| formula | space group | system | method | ionization energy [eV] |
|---|---|---|---|---|
| NaPbIrH6 (sodium lead iridium hydride) | F-43m | (110) slab, 7.8 Å film | r²SCAN | 4.93 |